DFT results

## Se3 Zr2 (P-31c)
r2SCAN meta-GGA results
ΔEf: -1.57 eV per atom

## Au2 F8 Sr1 (Pnnm)
r2SCAN meta-GGA results
ΔEf: -2.06 eV per atom

## Sc3In (Pmmn)
r2SCAN meta-GGA results
ΔEf: -0.34 eV per atom

## Ca1 Cl6 Cs1 Sm1 (P-31c)
r2SCAN+rVV10 results
ΔEf: -2.66 eV per atom

## Ba2 O5 Rb1 Ru1 (Immm)
r2SCAN meta-GGA results
ΔEf: -2.10 eV per atom

## P1 Rb3 S4 (Pnma)
r2SCAN+rVV10 results
ΔEf: -1.21 eV per atom

## Fe2Co (Cmmm)
r2SCAN meta-GGA results
ΔEf: -0.13 eV per atom

## F1 N2 Sr2 (C2/c)
r2SCAN meta-GGA results
ΔEf: -1.68 eV per atom

## B2 C1 Pu1 (R-3m)
r2SCAN meta-GGA results
ΔEf: -0.52 eV per atom

## Al1 Cl5 Cs2 (P2_1/c)
r2SCAN+rVV10 results
ΔEf: -2.17 eV per atom

## Ag1 As2 Ba1 Cu1 (I-4m2)
r2SCAN meta-GGA results
ΔEf: -0.55 eV per atom

## Ba2EuO3Br (P4/nmm)
r2SCAN meta-GGA results
ΔEf: -2.88 eV per atom

## Mg1 O6 Sb1 Sr2 (R-3)
r2SCAN meta-GGA results
ΔEf: -2.48 eV per atom

## Fr1 Rb1 S2 (Imm2)
r2SCAN+rVV10 results
ΔEf: -1.06 eV per atom

## H1 P2 (C2/m)
r2SCAN+rVV10 results
ΔEf: 0.00 eV per atom
measured: H1 P2 (phase not stated): formation enthalpy 0.04982 eV/atom (298 K)

## Ga4 Mg5 Zn1 (P4/mmm)
r2SCAN meta-GGA results
ΔEf: -0.11 eV per atom